r²SCAN+rVV10 predicts that SrB2O4 [Pbcn] has a lattice thermal conductivity along the a axis at 300 K from the Boltzmann transport equation with r2SCAN of 2.33 W/(m·K), a phonon thermal conductivity along b at 300 K from r²SCAN Boltzmann transport calculations of 9.72 W/(m·K), a lattice thermal conductivity κL in the c direction at 300 K from the phonon BTE with the r2SCAN functional of 2.09 W/(m·K), a mean free path above which phonons carry half of the heat at 300 K (Boltzmann transport, r²SCAN) of 7.5 nm, an isotropic average of the lattice thermal conductivity tensor at 300 K without isotopic disorder (phonon Boltzmann equation, r2SCAN meta-GGA) of 4.95 W/(m·K) and a 4-phonon to total scattering rate ratio for heat-carrying modes (phonon BTE, r2SCAN, 300 K) of 24.0 %.

DFT (r2SCAN) predicts that HfZrO4 [P21/c] has a lattice thermal conductivity along the a axis at 300 K from the Boltzmann transport equation with r2SCAN of 13.94 W/(m·K), a phonon thermal conductivity along b at 300 K from r²SCAN Boltzmann transport calculations of 12.85 W/(m·K), a lattice thermal conductivity κL in the c direction at 300 K from the phonon BTE with the r2SCAN functional of 15.25 W/(m·K), a mean free path above which phonons carry half of the heat at 300 K (Boltzmann transport, r²SCAN) of 32.4 nm, an isotropic average of the lattice thermal conductivity tensor at 300 K without isotopic disorder (phonon Boltzmann equation, r2SCAN meta-GGA) of 14.57 W/(m·K) and a 4-phonon to total scattering rate ratio for heat-carrying modes (phonon BTE, r2SCAN, 300 K) of 5.6 %.

DFT (r2SCAN) predicts that ZnInGaO4 [R3m] has a lattice thermal conductivity along the a axis at 300 K from the Boltzmann transport equation with r2SCAN of 25.26 W/(m·K), a phonon thermal conductivity along b at 300 K from r²SCAN Boltzmann transport calculations of 25.26 W/(m·K), a lattice thermal conductivity κL in the c direction at 300 K from the phonon BTE with the r2SCAN functional of 16.72 W/(m·K), a mean free path above which phonons carry half of the heat at 300 K (Boltzmann transport, r²SCAN) of 132.1 nm, an isotropic average of the lattice thermal conductivity tensor at 300 K without isotopic disorder (phonon Boltzmann equation, r2SCAN meta-GGA) of 22.90 W/(m·K) and a 4-phonon to total scattering rate ratio for heat-carrying modes (phonon BTE, r2SCAN, 300 K) of 5.7 %.

DFT (r2SCAN) gives hexagonal La2O3 a lattice thermal conductivity along the a axis at 300 K from the Boltzmann transport equation with r2SCAN of 4.07 W/(m·K), a phonon thermal conductivity along b at 300 K from r²SCAN Boltzmann transport calculations of 4.07 W/(m·K), a lattice thermal conductivity κL in the c direction at 300 K from the phonon BTE with the r2SCAN functional of 3.97 W/(m·K), a mean free path above which phonons carry half of the heat at 300 K (Boltzmann transport, r²SCAN) of 11.7 nm, an isotropic average of the lattice thermal conductivity tensor at 300 K without isotopic disorder (phonon Boltzmann equation, r2SCAN meta-GGA) of 4.03 W/(m·K) and a 4-phonon to total scattering rate ratio for heat-carrying modes (phonon BTE, r2SCAN, 300 K) of 16.0 %.